DFT results

According to TASK, H substituting for O (site 1 of 4) in LaVO4 (P21/c) (1 in 16) has a net spin magnetic moment per cell of 1 μB and a highest spin moment of any atom of 0.989 μB.
According to PBEsol+U, N at the O position (next to 1 V) in calcium vanadium oxide CaV2O5 (Pmmn, No. 59) (1 in 20) (remark: not the ground state) has a net spin magnetic moment per cell of 7 μB and a highest spin moment of any atom of 1.020 μB.
At the r2SCAN+rVV10 level, Sr at the Ti position in titanium sulfide TiS2 (I41/amd, No. 141) (1 in 8) (remark: doubtful: the moment doesn't fit the electron count, so bands are partly filled on this k-mesh) shows a net spin magnetic moment per cell of 0.537 μB and a highest spin moment of any atom of 0.067 μB.
According to TM, a neutral Br vacancy defect in barium calcium bromide BaCa2Br6 (P-31m, No. 162) (27-atom cell) has a net spin magnetic moment per cell of 1 μB and a highest spin moment of any atom of 0.043 μB.
At the PBEsol level, Hf substituting for Fe in rhombohedral BiFeO3 (R3c) (1 in 6) (remark: doubtful: the moment doesn't fit the electron count, so bands are partly filled on this k-mesh) shows a net spin magnetic moment per cell of 4.546 μB and a highest spin moment of any atom of 3.611 μB.
At the r²SCAN level, a neutral H interstitial in At1 O6 Rh1 Sr1 (P312, No. 149) (27-atom cell) shows a net spin magnetic moment per cell of 1 μB and a highest spin moment of any atom of 0.344 μB.
At the PBEsol level, Ti substituting for Fe in monoclinic FeAsO4 (P21/c) (1 in 8) (remark: not the ground state) shows a net spin magnetic moment per cell of 34 μB and a highest spin moment of any atom of 3.759 μB.
According to PBEsol, Ir substituting for Si in stishovite (SiO2) (P42/mnm) (1 in 16) has a net spin magnetic moment per cell of 1 μB and a highest spin moment of any atom of 0.470 μB.
At the DD-PBE0 level, Ir substituting for Se (site 2 of 2) in GaSe (P-6m2) (25% Ir) shows a net spin magnetic moment per cell of 1 μB.
At the Hartree-Fock level, a neutral H interstitial in S1 Te2 Zn3 (P63mc, No. 186) (36-atom cell) shows a net spin magnetic moment per cell of 1 μB and a highest spin moment of any atom of 0.166 μB.
According to rev-vdW-DF2, a neutral Se-on-Mo antisite (next to 6 S) in WMo3S4Se4 (P-6m2) (36-atom cell) (remark: doubtful) has a net spin magnetic moment per cell of 0.065 μB and a highest spin moment of any atom of 0.023 μB.
According to r²SCAN, a neutral F vacancy defect (site 1 of 3) in silver copper fluoride AgCu4F8 (C2/m, No. 12) (26-atom cell) has a net spin magnetic moment per cell of 4.998 μB and a highest spin moment of any atom of 0.751 μB.
According to HSE06, a neutral Cd vacancy defect (site 1 of 3) in cadmium zinc sulfide Cd3ZnS4 (R3m, No. 160) (32-atom cell) (remark: doubtful) has a net spin magnetic moment per cell of 2 μB.
According to optB88-vdW, Au at the B position in B1 Mg3 N3 (P63/mmc, No. 194) (1 in 6) has a net spin magnetic moment per cell of 2 μB and a highest spin moment of any atom of 0.350 μB.
According to r2SCAN+rVV10, P at the S position (next to 6 Mg) in Mg1 Pb1 S1 Se1 (P-6m2, No. 187) (1 in 8) (remark: doubtful: the moment doesn't fit the electron count, so bands are partly filled on this k-mesh) has a net spin magnetic moment per cell of 0.889 μB and a highest spin moment of any atom of 0.391 μB.
At the r²SCAN level, S at the I position in Br1 I1 K1 Rb1 (P4/mmm, No. 123) (1 in 8) shows a net spin magnetic moment per cell of 0.999 μB and a highest spin moment of any atom of 0.514 μB.
According to PBEsol, a neutral S vacancy in RbFeS2O8 (P-3) (36-atom cell) (remark: not the ground state; doubtful: two programs disagree under PBEsol) has a net spin magnetic moment per cell of 15 μB.
According to optPBE-vdW, In at the Sn position in F2 H2 Sn1 (P21, No. 4) (1 in 6) has a net spin magnetic moment per cell of 1 μB.
At the PBEsol level, In substituting for Ca (site 1 of 3) in Ca5MgS6 (C2/m) (5% In) shows a net spin magnetic moment per cell of 1 μB and a highest spin moment of any atom of 0.311 μB.
At the GAM level, Ru at the Mn position in a sheet of manganese nickel oxide Mn2NiO8 (1 in 6) shows a net spin magnetic moment per cell of 5 μB and a highest spin moment of any atom of 1.288 μB.
At the LDA level, a neutral K vacancy defect in cesium potassium sulfide Cs3KS2 (P-4m2, No. 115) (24-atom cell) shows a net spin magnetic moment per cell of 0.915 μB and a highest spin moment of any atom of 0.084 μB.
At the r²SCAN level, Ni at the Cu position (site 2 of 3) in scandium copper indium oxide ScCu2InO4 (C2/m, No. 12) (1 in 8) shows a net spin magnetic moment per cell of 1 μB and a highest spin moment of any atom of 0.964 μB.
According to r²SCAN, Ag at the Ni position in alpha-K3NiO2 (1 in 4) (remark: doubtful: two programs disagree under PBEsol) has a net spin magnetic moment per cell of 3 μB.
According to r2SCAN+D3(BJ)-ATM, H at the O position in scheelite-type YVO4 (6.25% H) has a net spin magnetic moment per cell of 1 μB and a highest spin moment of any atom of 0.748 μB.